First-principles data

optB88-vdW predicts that silicon carbide (SiC) in P-6m2 (remark: doubtful: it includes the strain energy of another functional's geometry) has a total energy with respect to the R3m structure of 1479 meV atom⁻¹.